Computed values

Q: What does ωB97M-V/SMD//B3LYP-D4 with no outer waters give for aqueous [GaF(H2O)5]²⁺ (octahedral, singlet)?
A: The Wiberg bond order from Ga to F is 0.56, the lowest Wiberg bond order from Ga to water is 0.37 and the highest Wiberg bond order from Ga to water is 0.38.